Simulation summary

According to r²SCAN on r²SCAN+rVV10 geometries, a surface O atom (bonded to 3 Al, and to C of the adsorbate; 0.2 Å above the adsorbate-free surface's top heavy atom) beside intact adsorbed acetic acid on pristine α-Al₂O₃(1-102) (coverage 0.82 per nm²) (remark: at best metastable, as a reacted form is lower) has a Bader charge of O (ground state) of -1.40 e and a Bader charge of O (with the core hole, counting its charge) of -0.83 e.
According to r²SCAN on r²SCAN+rVV10 geometries, a surface O atom (bonded to O and 4 La; 2.2 Å below the adsorbate-free surface's top heavy atom) beside reacted F2 (split into 2 × F (on La)) on hexagonal La₂O₃ with a bare (0001) surface (coverage 0.83 per nm²) (remark: other products may be lower) has a Bader charge of O (ground state) of -0.77 e.
According to DFT-r2SCAN, the Ca-Nb pair (Ca(Zr)–Nb(Zr)) in m-zirconium oxide (charge -1) has a Bader charge of O (one atom 4.2 Å from the defect's centre) of -1.34 e.
At the r²SCAN on r²SCAN+rVV10 geometries level, an O atom (bonded to H and O, and to Co of the surface) of intact adsorbed H2O2 on bare (0001)-oriented cobalt surface (coverage 1.19 per nm²) (remark: at best metastable, as a reacted form is lower) shows a Bader charge of O (ground state) of -0.69 e, a Bader charge of O (with the core hole, counting its charge) of -0.82 e, a local spin moment of O (ground state) of 0.02 μB, a local spin moment of O (with the core hole) of -0.14 μB and an adsorbate's gain of Bader electrons with the core hole (which overstates the charge transfer) of 0.87.
At the DFT-r2SCAN level, the Ge-vacancy pair (Ge(Y)–V(O)) in C-type yttrium(III) oxide (charge -1, on the Y site with 6 O at 2.25 to 2.33 Å) shows a Bader charge of O (one atom 2.3 Å from the defect's centre) of -1.40 e, a Bader charge of O (one atom 2.4 Å from the defect's centre) of -1.40 e, a Bader charge of O (mean over 2 atoms 2.9 Å from the defect's centre) of -1.44 e, a Bader charge of Y (one atom 3.0 Å from the defect's centre) of 2.08 e, a Bader charge of Y (mean over 2 atoms 3.1 Å from the defect's centre) of 2.13 e and a Bader charge of O (one atom 3.4 Å from the defect's centre) of -1.47 e.
According to DFT-r2SCAN, the Si-Ta pair (Si(Hf)–Ta(Hf)) in ordered Hf₀.₅Zr₀.₅O₂ (Pc, monoclinic) (polar orthorhombic phase, Hf and Zr in alternate (001) planes, charge +1) has a Bader charge of O (one atom 1.3 Å from the defect's centre) of -1.27 e, a Bader charge of O (one atom 1.5 Å from the defect's centre) of -1.21 e, a Bader charge of O (one atom 2.1 Å from the defect's centre) of -1.49 e, a Bader charge of O (one atom 2.5 Å from the defect's centre, the lower in value of 2 sorts there) of -1.51 e, a Bader charge of O (one atom 2.5 Å from the defect's centre, the higher in value of 2 sorts there) of -1.29 e and a Bader charge of O (one atom 2.9 Å from the defect's centre, the lower in value of 2 sorts there) of -1.51 e.
At the DFT-r2SCAN level, the Al-vacancy pair (Al(Si)–V(O)) in zircon-type hafnium orthosilicate (charge +1) shows a Bader charge of O (mean over 2 atoms 3.3 Å from the defect's centre) of -1.48 e, a Bader charge of O (one atom 3.4 Å from the defect's centre) of -1.50 e, a Bader charge of Hf (one atom 3.5 Å from the defect's centre) of 2.70 e, a Bader charge of O (mean over 2 atoms 3.8 Å from the defect's centre) of -1.49 e, a Bader charge of Si (one atom 4.0 Å from the defect's centre) of 3.18 e and a Bader charge of Si (one atom 5.1 Å from the defect's centre) of 3.18 e.
According to r²SCAN on r²SCAN+rVV10 geometries, an O atom (in C4H10AlO; bonded to C and Al; accepting an H bond from O) of the adsorbed product of the step O-H* + AlMe2(OiPr) → O-AlMe(OiPr)* + CH4 on amorphous Ta₂O₅ with 4.7 OH groups/nm² (coverage 0.79 per nm²) (remark: one small patch, and a learned potential made the glass; the surface is metastable, as it has a lower form; the product may have lower forms) has a Bader charge of O (ground state) of -1.37 e, a Bader charge of O (with the core hole, counting its charge) of -0.78 e and an adsorbate's gain of Bader electrons with the core hole (which overstates the charge transfer) of 0.13.